amorphous ternary oxide containing indium and gallium in a mole ratio of 1 to 5, Ga atom (bonded to 4 O at 1.83 to 1.86 Å) (the highest in coupling of 3 such), sample 2, generated by quenching, no defect introduced
functional: LAK on r2SCAN geometries
remark: such values missed their lab check; a learned potential made the glass
NQCC C_Q for Ga-71: 21.3 MHz